Simulation summary

1. Ca3O8V2 in C2/m: PBEsol mean atomic volume 13 Å³ per atom
2. BeCdS4Zn2 in R3m: PBEsol hole effective mass mh* harmonically averaged over directions 0.512 mₑ, isotropic shear modulus μ (Hill approximation) 30.50 GPa, Hill Young's modulus EH 80.61 GPa, elastic constant C11 115.5 GPa, elastic constant C12 50.67 GPa
3. AsGa4P2Sb in Pmm2: SCAN me* 0.07 mₑ
4. AgCa2Se4Y in P2/m: r2SCAN+D3(BJ)-ATM mean atomic volume 25 Å³ per atom
5. HfMoN3V in Imm2: PBEsol formation energy from the elements -1.1 eV atom⁻¹
6. PbZr3 in P63/mmc: r2SCAN+rVV10 DOS near EF (about ±0.2 eV) 0.816 states/eV per atom
7. hexagonal Li3P in P63/mmc, under 9 GPa pressure: PBEsol lowest q = 0 optical phonon frequency ν_opt (minus sign if imaginary) 136.1 cm-1
8. SrCu2GeP in I4mm: HSE06 calculated VBM–CBM gap 0.0 eV